Computed values

With PBE0-D3(BJ)//ωB97X-D3(BJ), we obtain for the gas-phase protolysis Mo(CH2CHCH2)Cp(CO)2 + CH3OH → Mo(CH3O)Cp(CO)2 + CH3CHCH2 (remark: the same calculation in ωB97M-V missed its lab check on transition metals' reaction enthalpies) a ΔH_rxn at 298 K of 59.6 kJ/mol.
With r2SCAN meta-GGA, we obtain for a single O atom inserted into amorphous WSi2 (in one cell, at the most stable site, with nearby atoms Si 1.70, Si 1.75, Si 1.91 Å away, without zero-point energy) (remark: not checked against measurements; a learned potential made the glass) an absorption energy per atom at the most stable site relative to triplet-state O2 gas of -2.99 eV.
Calculations on the antipolar Pbca phase of HfO2 with 6.25% cation-site Ta and 3.12% anion-site N substitution (stress-free, one quasi-random Hf30Ta2O62N2 cell) with r2SCAN+rVV10 yield an average AIM (Bader) charge of Ta of 2.96 e, an average AIM (Bader) charge of Hf of 2.73 e, an average AIM (Bader) charge of N of -1.66 e and an average AIM (Bader) charge of O of -1.36 e.
Calculations on a surface Co atom (bonded to 7 Si, and to Hf of the adsorbate; 0.5 Å below the adsorbate-free surface's top heavy atom) beside intact adsorbed HfCl4 on uncovered (111) face of CoSi2 with a terminal silicon–cobalt–silicon trilayer (coverage 0.91 per nm²) with PBEsol ΔSCF on r2SCAN+rVV10 geometries (remark: its lab check passed, but had no case like this; at best metastable, as a reacted form is lower) yield a Co 2p3/2 chemical shift referenced to the substrate's own Co 2p3/2 line of 0.15 eV.
Calculations on a technetium dopant on a silicon site (Tc_Si) in low quartz (silicon(IV) oxide) (in its lowest form at each charge) with HSE06 hybrid DFT (remark: the supercell may bias an open shell's anisotropy; not checked against measurements) yield a change in charged-state formation energy at EF = VBM, q = -1, hydrostatic ΔV/V = -1.5% of 100 meV, a change in charged-state formation energy at EF = VBM, q = -1, hydrostatic ΔV/V = +1.5% of -99 meV, a change in defect formation energy at -2% biaxial strain in the (001) plane for charge state -1, with the Fermi level at the VBM of 215 meV, a change in defect formation energy at +2% biaxial strain in the (001) plane for charge state -1, with the Fermi level at the VBM of -207 meV, a ΔE_form (-1% strain, uniaxial stress ∥ [100], q = -1, EF at VBM, most stable orientation) of 15 meV and a ΔE_form (+1% strain, uniaxial stress ∥ [100], q = -1, EF at VBM, most stable orientation) of -86 meV.
Calculations on SiH3SiH2/C54-TiSi2(111) (Si termination, Cl precoverage 10.3 nm⁻²) (1.36 nm² cell) with optB88-vdW//rev-vdW-DF2 (remark: the same calculation in rev-vdW-DF2 missed its lab check on clean surfaces; the surface itself rearranges; the layer rearranges into a higher form than its reference, and a lower one may exist; the layer has a lower arrangement that the search missed; may include a further rebuilding of the surface) yield a ΔE_form (ref. SiH4(g) and H2(g)) of -0.32 eV and an E_ads − E_ads(clean surface), positive if weaker of 0.16 eV.
Calculations on F on O's site in amorphous InGaZnO4 (charge +1, as a fluoride ion, with F bonded to Ga at 2.05 Å, Zn at 2.16 Å, In at 2.33 Å) with r2SCAN meta-GGA (remark: a learned potential made the glass) yield an ω_max of the defect (harmonic, host fixed) of 334 cm^-1 and a Bader charge on that F atom of -0.81 e.
Calculations on barium-doped HfO2 in the polar Pca2_1 phase, Ba on 3.12% of cation sites with compensating V_O on 1.56% of O sites ((001) film at 0% biaxial strain, one quasi-random Hf31BaO63 cell) with DFT-LDA (remark: not checked against measurements) yield a mean static dielectric constant at fixed strain of 21.4, an εzz^S (static, z along the film normal) of 21.9, an average high-frequency dielectric constant ε∞ of 5.14, a static dielectric tensor component ε11 at fixed strain, with 1 along the long axis a of 19.4, a constant-strain static dielectric constant, b-axis component of 22.9 and a static k value along the polar c axis at fixed strain of 21.9.